Simulation summary

## PbO, sheet, +1.2% uniaxial strain in its plane, at right angles to a shortest lattice vector
DFT (r2SCAN) results
calculated band gap: 3.2 eV